Computed values

second transition state in the aqueous cleavage of the Si-As bond of SiH2(OH)-AsH2 (a cluster model of arsenic-doped silicon) by water (helped by NH3), 3 further explicit waters, etchant at 1 mol/L, associative path; at this point: Si-As breaks by B3LYP-D4/C-PCM → Si–As distance to the leaving group 2.932 Å, modulus of the imaginary frequency ωi 57 1/cm
second transition state in the aqueous cleavage of the Si-As bond of SiH2(OH)-AsH2 (a cluster model of arsenic-doped silicon) by water (helped by H3PO4), 3 further explicit waters, etchant at 1 mol/L, direct path with no adduct; at this point: Si-O forms, Si-As breaks and H transfer by B3LYP-D4/C-PCM → Si–As distance to the leaving group 2.426 Å, modulus of the imaginary frequency ωi 48 1/cm, Si-O distance (forming bond) 3.168 Å, angle between the forming bond and the leaving-group bond 162 °